* Mn5FeCo4 (No. 123): PET-OMat-S (machine-learned potential) Voigt–Reuss–Hill shear modulus 96.20 GPa, E_Hill 242.3 GPa, elastic stiffness coefficient c11 262.1 GPa, elastic stiffness coefficient c12 121.8 GPa, elastic stiffness coefficient c13 120.6 GPa, elastic stiffness coefficient c33 259.1 GPa
* BaHfAu2Ga2 (P-6m2): PET-OMAD-S (machine-learned potential) Voigt–Reuss–Hill shear modulus 36.66 GPa, E_Hill 94.81 GPa, elastic stiffness coefficient c11 166.8 GPa, elastic stiffness coefficient c12 72.73 GPa, elastic stiffness coefficient c13 35.70 GPa, elastic stiffness coefficient c33 101.3 GPa
* MgLa2Co2 (No. 71): MACE-MPA-0 (machine-learned potential) (remark: doubtful: it relaxed to a cell whose proportions differ from the given one's by over 8%) Voigt–Reuss–Hill shear modulus 10.76 GPa, E_Hill 29.92 GPa, Poisson's ratio from the Hill-averaged bulk and shear moduli 0.390, longitudinal sound velocity vl (polycrystalline) 3.102 km/s, transverse wave speed cT in a polycrystalline solid 1.318 km/s, ΘD (elastic) 157.1 K
* WPd2Au2 (No. 8): MACE-MPA-0 (machine-learned potential) Voigt–Reuss–Hill shear modulus 66.68 GPa, E_Hill 180.0 GPa, highest zone-center phonon frequency of the computed cell 176.3 1/cm, energy of mixing ΔE_mix (reference states: WPd4 and WAu4, both in space group I4/m) -30.96 meV per atom, Poisson's ratio from the Hill-averaged bulk and shear moduli 0.350, longitudinal sound velocity vl (polycrystalline) 4.211 km/s
* MgZnHg2STe3 (Amm2): PET-MAD-S 1.6 (machine-learned potential) Voigt–Reuss–Hill shear modulus 14.89 GPa, E_Hill 39.89 GPa, highest zone-center phonon frequency of the computed cell 291.6 1/cm, energy of mixing ΔE_mix (reference states: MgZn3STe3 and MgHg3STe3, both in space group Amm2) 16.90 meV per atom, Poisson's ratio from the Hill-averaged bulk and shear moduli 0.340, longitudinal sound velocity vl (polycrystalline) 3.163 km/s
* Cr2Ta2C3 (C2/m): PET-OMat-S (machine-learned potential) Voigt–Reuss–Hill shear modulus 148.4 GPa, E_Hill 366.9 GPa, Poisson's ratio from the Hill-averaged bulk and shear moduli 0.236, longitudinal sound velocity vl (polycrystalline) 6.292 km/s, transverse wave speed cT in a polycrystalline solid 3.698 km/s, ΘD (elastic) 549.1 K
* Hf5Nb3In4 (No. 8): MACE-MPA-0 (machine-learned potential) (remark: doubtful: it relaxed to a cell whose proportions differ from the given one's by over 8%) Voigt–Reuss–Hill shear modulus 32.86 GPa, E_Hill 90.18 GPa, highest zone-center phonon frequency of the computed cell 164.7 1/cm, energy of mixing ΔE_mix (reference states: Nb2In and Hf2In, both in space group Cmcm) 0.868 meV per atom, Poisson's ratio from the Hill-averaged bulk and shear moduli 0.372, longitudinal sound velocity vl (polycrystalline) 3.856 km/s
* ordered Cd0.6Hg0.4S0.6Se0.4 (No. 5): Stillinger-Weber (force field) Voigt–Reuss–Hill shear modulus 30.26 GPa, E_Hill 77.66 GPa, Poisson's ratio from the Hill-averaged bulk and shear moduli 0.283, longitudinal sound velocity vl (polycrystalline) 3.977 km/s, transverse wave speed cT in a polycrystalline solid 2.188 km/s, ΘD (elastic) 244.8 K
* AgInBi (No. 216): PET-OMAD-S (machine-learned potential) Voigt–Reuss–Hill shear modulus 2.23 GPa, E_Hill 6.60 GPa, elastic stiffness coefficient c11 62.35 GPa, elastic stiffness coefficient c12 52.76 GPa, elastic stiffness coefficient c44 1.26 GPa, Poisson's ratio from the Hill-averaged bulk and shear moduli 0.480
* Ti6Ta2Mo (No. 147): EAM (force field) (remark: doubtful) Voigt–Reuss–Hill shear modulus 44.17 GPa, E_Hill 118.8 GPa, elastic stiffness coefficient c11 212.7 GPa, elastic stiffness coefficient c12 91.13 GPa, elastic stiffness coefficient c13 72.25 GPa, elastic stiffness coefficient c33 253.4 GPa
* ordered Zr0.75Ti0.25Pd3 (No. 164): EAM (force field) Voigt–Reuss–Hill shear modulus 29.18 GPa, E_Hill 82.38 GPa, highest zone-center phonon frequency of the computed cell 224.5 1/cm, energy of mixing ΔE_mix (reference states: TiPd3 and ZrPd3, both in space group P63/mmc) -4.669 meV per atom, Poisson's ratio from the Hill-averaged bulk and shear moduli 0.412, longitudinal sound velocity vl (polycrystalline) 4.434 km/s
* CaTa2NbO8 (No. 8): MACE-MPA-0 (machine-learned potential) Voigt–Reuss–Hill shear modulus 30.52 GPa, E_Hill 84.87 GPa, highest zone-center phonon frequency of the computed cell 853.6 1/cm, energy of mixing ΔE_mix (reference states: CaNb3O8 and CaTa3O8, both in space group Cm) -14.57 meV per atom, Poisson's ratio from the Hill-averaged bulk and shear moduli 0.391, longitudinal sound velocity vl (polycrystalline) 5.414 km/s
* AlGaGeO5 (No. 36): MACE-MPA-0+D3(BJ) (machine-learned potential) Voigt–Reuss–Hill shear modulus 85.06 GPa, E_Hill 221.7 GPa, highest zone-center phonon frequency of the computed cell 853.9 1/cm, energy of mixing ΔE_mix (reference states: Ga2GeO5 and Al2GeO5, both in space group Cmcm) 5.029 meV per atom, Poisson's ratio from the Hill-averaged bulk and shear moduli 0.303, longitudinal sound velocity vl (polycrystalline) 7.794 km/s
* YScAlN3 (Cm): hybrid DFT (HSE06) Voigt–Reuss–Hill shear modulus 111.7 GPa, E_Hill 274.2 GPa, energy of mixing ΔE_mix (reference states: Sc2AlN3 and Y2AlN3, both in space group C2/m) 47.49 meV per atom, Poisson's ratio from the Hill-averaged bulk and shear moduli 0.227, longitudinal sound velocity vl (polycrystalline) 8.108 km/s, transverse wave speed cT in a polycrystalline solid 4.817 km/s
* Pb4Si4Ge5C3 (No. 44): PET-MAD-S 1.6 (machine-learned potential) Voigt–Reuss–Hill shear modulus 26.14 GPa, E_Hill 69.20 GPa, highest zone-center phonon frequency of the computed cell 827.6 1/cm, Poisson's ratio from the Hill-averaged bulk and shear moduli 0.324, longitudinal sound velocity vl (polycrystalline) 3.924 km/s, transverse wave speed cT in a polycrystalline solid 2.005 km/s
* Nb4ZnSnC2 (No. 187): PET-MAD-S 1.6 (machine-learned potential) Voigt–Reuss–Hill shear modulus 69.90 GPa, E_Hill 180.4 GPa, elastic stiffness coefficient c11 231.2 GPa, elastic stiffness coefficient c12 81.99 GPa, elastic stiffness coefficient c13 119.7 GPa, elastic stiffness coefficient c33 186.7 GPa
* Mg3Rh3In (No. 166): MACE-MPA-0 (machine-learned potential) Voigt–Reuss–Hill shear modulus 51.96 GPa, E_Hill 131.3 GPa, elastic stiffness coefficient c11 175.4 GPa, elastic stiffness coefficient c12 64.02 GPa, elastic stiffness coefficient c13 51.64 GPa, elastic stiffness coefficient c33 150.4 GPa
* Mn2Fe4CoNi4Pd (No. 25): PET-OMat-S (machine-learned potential) Voigt–Reuss–Hill shear modulus 77.63 GPa, E_Hill 183.6 GPa, highest zone-center phonon frequency of the computed cell 272.6 1/cm, energy of mixing ΔE_mix (reference states: Mn2Fe4CoNi5 and Mn2Fe4CoPd5, both in space group Pmm2) 12.15 meV per atom, Poisson's ratio from the Hill-averaged bulk and shear moduli 0.183, longitudinal sound velocity vl (polycrystalline) 4.749 km/s
* Mg6STe3Se2 (No. 12): hybrid DFT (HSE06) Voigt–Reuss–Hill shear modulus 36.71 GPa, E_Hill 90.45 GPa, energy of mixing ΔE_mix (reference states: Mg6SSe5 and Mg6STe5, both in space group C2/m) 19.72 meV per atom, Poisson's ratio from the Hill-averaged bulk and shear moduli 0.232, longitudinal sound velocity vl (polycrystalline) 4.903 km/s, transverse wave speed cT in a polycrystalline solid 2.896 km/s
* Sr2Au3 (No. 63): PET-OMAD-S (machine-learned potential) Voigt–Reuss–Hill shear modulus 17.29 GPa, E_Hill 46.31 GPa, highest zone-center phonon frequency of the computed cell 139.3 1/cm, Poisson's ratio from the Hill-averaged bulk and shear moduli 0.339, longitudinal sound velocity vl (polycrystalline) 2.712 km/s, transverse wave speed cT in a polycrystalline solid 1.338 km/s
* Hf2ZrN2 (No. 160): PET-OMat-S (machine-learned potential) Voigt–Reuss–Hill shear modulus 79.78 GPa, E_Hill 208.1 GPa, elastic stiffness coefficient c11 323.8 GPa, elastic stiffness coefficient c12 94.66 GPa, elastic stiffness coefficient c13 104.4 GPa, elastic stiffness coefficient c33 338.3 GPa
* BaSrMg2In6 (C222): PET-OMat-S (machine-learned potential) Voigt–Reuss–Hill shear modulus 19.51 GPa, E_Hill 49.17 GPa, highest zone-center phonon frequency of the computed cell 195.2 1/cm, energy of mixing ΔE_mix (reference states: SrMgIn3 and BaMgIn3, both in space group I-4m2) 2.810 meV per atom, Poisson's ratio from the Hill-averaged bulk and shear moduli 0.260, longitudinal sound velocity vl (polycrystalline) 3.340 km/s
* PtRhNiAl3 (No. 139): SevenNet-0 (machine-learned potential) Voigt–Reuss–Hill shear modulus 27.76 GPa, E_Hill 76.91 GPa, highest zone-center phonon frequency of the computed cell 335.1 1/cm, Poisson's ratio from the Hill-averaged bulk and shear moduli 0.385, longitudinal sound velocity vl (polycrystalline) 4.070 km/s, transverse wave speed cT in a polycrystalline solid 1.759 km/s
* Ti4WMn5 (P4/mmm): MACE-MPA-0 (machine-learned potential) Voigt–Reuss–Hill shear modulus 79.10 GPa, E_Hill 209.2 GPa, elastic stiffness coefficient c11 350.6 GPa, elastic stiffness coefficient c12 119.1 GPa, elastic stiffness coefficient c13 120.7 GPa, elastic stiffness coefficient c33 345.8 GPa
* MgPd6Zn5 (Cmmm): PET-OMAD-S (machine-learned potential) Voigt–Reuss–Hill shear modulus 56.20 GPa, E_Hill 149.0 GPa, Poisson's ratio from the Hill-averaged bulk and shear moduli 0.326, longitudinal sound velocity vl (polycrystalline) 4.706 km/s, transverse wave speed cT in a polycrystalline solid 2.393 km/s, ΘD (elastic) 331.6 K
* ordered Sn0.25Ge0.5Si0.25SeS (No. 3): DFT (PBEsol) Voigt–Reuss–Hill shear modulus 11.97 GPa, E_Hill 29.65 GPa, highest zone-center phonon frequency of the computed cell 514.9 1/cm, energy of mixing ΔE_mix (reference states: SnGe2SiSe8 and SnGe2SiS8, both in space group P2) 4.279 meV per atom, Poisson's ratio from the Hill-averaged bulk and shear moduli 0.238, longitudinal sound velocity vl (polycrystalline) 2.972 km/s
* SrBiO3 (No. 148): DFT (r2SCAN) Voigt–Reuss–Hill shear modulus 38.18 GPa, E_Hill 103.0 GPa, elastic stiffness coefficient c11 209.1 GPa, elastic stiffness coefficient c12 100.5 GPa, elastic stiffness coefficient c13 68.87 GPa, elastic stiffness coefficient c33 151.6 GPa
* Co3Ni2 (R-3m): MACE-MPA-0 (machine-learned potential) Voigt–Reuss–Hill shear modulus 100.8 GPa, E_Hill 259.7 GPa, elastic stiffness coefficient c11 365.9 GPa, elastic stiffness coefficient c12 138.6 GPa, elastic stiffness coefficient c13 113.7 GPa, elastic stiffness coefficient c33 380.8 GPa
* Hg6SeSTe4 (No. 8): Stillinger-Weber (force field) Voigt–Reuss–Hill shear modulus 15.91 GPa, E_Hill 42.87 GPa, highest zone-center phonon frequency of the computed cell 322.9 1/cm, energy of mixing ΔE_mix (reference states: Hg3SeTe2 and Hg3STe2, both in space group Cm) 0.356 meV per atom, Poisson's ratio from the Hill-averaged bulk and shear moduli 0.348, longitudinal sound velocity vl (polycrystalline) 2.898 km/s
* Au2In3 (P-3m1): SevenNet-0 (machine-learned potential) Voigt–Reuss–Hill shear modulus 4.39 GPa, E_Hill 12.71 GPa, elastic stiffness coefficient c11 54.52 GPa, elastic stiffness coefficient c12 40.48 GPa, elastic stiffness coefficient c13 38.37 GPa, elastic stiffness coefficient c33 40.09 GPa
* ZrFePd4 (F-43m): EAM (force field) Voigt–Reuss–Hill shear modulus 60.39 GPa, E_Hill 165.0 GPa, elastic stiffness coefficient c11 274.8 GPa, elastic stiffness coefficient c12 171.6 GPa, elastic stiffness coefficient c44 67.07 GPa, highest zone-center phonon frequency of the computed cell 334.6 1/cm
* CuAgBiO3 (No. 7): SevenNet-0 (machine-learned potential) Voigt–Reuss–Hill shear modulus 17.59 GPa, E_Hill 48.97 GPa, highest zone-center phonon frequency of the computed cell 482.7 1/cm, Poisson's ratio from the Hill-averaged bulk and shear moduli 0.392, longitudinal sound velocity vl (polycrystalline) 3.545 km/s, transverse wave speed cT in a polycrystalline solid 1.494 km/s